Calculations on InGa5P6 in Cm with PBEsol (remark: without LO-TO splitting) yield a highest zone-center phonon frequency of 385 cm⁻¹. Calculations on CaAl2PbSi in P3m1 with PET-OMat-S (machine-learned potential) (remark: without LO-TO splitting) yield a highest zone-center phonon frequency of 330 cm⁻¹. With PBE, we obtain for ordered W0.5Mo0.5N in Pnnm (remark: without LO-TO splitting) a highest zone-center phonon frequency of 599 cm⁻¹. With EAM (force field), we obtain for W4Ag in I4/mmm (remark: without LO-TO splitting) a highest zone-center phonon frequency of 199 cm⁻¹. With MACE-MPA-0 (machine-learned potential), we obtain for Fe2CoNi in P4/mmm (remark: without LO-TO splitting) a highest zone-center phonon frequency of 248 cm⁻¹. With PET-OMat-S (machine-learned potential), we obtain for In4AlP2As3 in R3m (remark: without LO-TO splitting) a highest zone-center phonon frequency of 354 cm⁻¹. With SevenNet-0+D3(BJ) (machine-learned potential), we obtain for InSb3SeTe5 in Pm (remark: without LO-TO splitting) a highest zone-center phonon frequency of 167 cm⁻¹. With PBEsol, we obtain for TiTaAl2 in Pmmm (remark: without LO-TO splitting) a highest zone-center phonon frequency of 320 cm⁻¹. With PET-OMAD-S (machine-learned potential), we obtain for TiSnTe4 in Imma (remark: without LO-TO splitting) a highest zone-center phonon frequency of 241 cm⁻¹. Calculations on YScInN3 in C2/m with PET-OMat-S (machine-learned potential) (remark: without LO-TO splitting) yield a highest zone-center phonon frequency of 541 cm⁻¹. Calculations on CdInAlO4 in R3m with MACE-MPA-0 (machine-learned potential) (remark: without LO-TO splitting) yield a highest zone-center phonon frequency of 635 cm⁻¹. With PET-MAD-S 1.6 (machine-learned potential), we obtain for Ta2WN3 in P-62m (remark: without LO-TO splitting) a highest zone-center phonon frequency of 758 cm⁻¹. With PET-MAD-S 1.6 (machine-learned potential), we obtain for TiRu2 in I4_1/amd (remark: without LO-TO splitting) a highest zone-center phonon frequency of 277 cm⁻¹. Calculations on HfGeO4 in Cmmm with MACE-MPA-0+D3(BJ) (machine-learned potential) (remark: without LO-TO splitting) yield a highest zone-center phonon frequency of 781 cm⁻¹. With MACE-MPA-0 (machine-learned potential), we obtain for ScNb2VB4 in Amm2 (remark: without LO-TO splitting) a highest zone-center phonon frequency of 736 cm⁻¹. Calculations on In4GaP5 in Imm2 with PET-MAD-S 1.6 (machine-learned potential) (remark: without LO-TO splitting) yield a highest zone-center phonon frequency of 352 cm⁻¹. With PET-MAD-S 1.6 (machine-learned potential), we obtain for ordered GaP0.4As0.4Sb0.2 in Cm (remark: without LO-TO splitting) a highest zone-center phonon frequency of 350 cm⁻¹. With PET-OMat-S (machine-learned potential), we obtain for TiMoSi2 in P-6m2 (remark: without LO-TO splitting) a highest zone-center phonon frequency of 421 cm⁻¹. Calculations on CdHgZnS3 in P3m1 with Stillinger-Weber (force field) (remark: without LO-TO splitting) yield a highest zone-center phonon frequency of 445 cm⁻¹. Calculations on ZnZrO3 in R3c with MACE-MPA-0+D3(BJ) (machine-learned potential) (remark: without LO-TO splitting) yield a highest zone-center phonon frequency of 714 cm⁻¹. With PET-OMat-S (machine-learned potential), we obtain for ordered K0.5Na0.5I in R-3m (remark: without LO-TO splitting) a highest zone-center phonon frequency of 141 cm⁻¹. With PET-OMat-S (machine-learned potential), we obtain for Cd2Al5 in I4/mmm (remark: without LO-TO splitting) a highest zone-center phonon frequency of 285 cm⁻¹. Calculations on AgCuAl3 in P3m1 with PET-MAD-S 1.6 (machine-learned potential) (remark: without LO-TO splitting) yield a highest zone-center phonon frequency of 332 cm⁻¹. Calculations on CoCuAl in I4mm with MACE-MPA-0 (machine-learned potential) (remark: without LO-TO splitting) yield a highest zone-center phonon frequency of 284 cm⁻¹.